With PBE, we obtain for alpha-quartz SiO<sub>2</sub> (ε<sub>biax</sub> = -1% in the (0001) plane) (remark: doubtful: the differences between the cells may be largely numerical noise or rounding) a m<sub>e</sub>* of 0.53 m₀. In experiments on SiO2 (amorphous), the electron mass is 0.5 m_e (film, tunnelling effective mass, thermally grown thin oxide, Fowler-Nordheim tunnelling).